{"formula": "amorphous SiO₂ with 4.1 OH/nm²", "case": "reaction [C4H12NSi]* + Mo(CO)6 → [C4H12NSi]Mo(CO)5* + CO at a full inhibitor layer of bis(dimethylamino)dimethylsilane (bound by SiMe2(NMe2)2 + H* → SiC4H12N* + C2H7N; 2.1 per nm²), less one molecule per cell,, A = 1.45 nm² per cell", "xc": "ωB97M-V//r2SCAN+rVV10", "remark": "not checked against measurements; an unconfirmed saddle; one patch of a glass that a learned potential made; the reference layer relaxed to a lower form; the slab has a lower form", "energy of the transition state with respect to the separated reactants [eV]": 1.07, "transition-state energy relative to the adsorbed state [eV]": 1.72}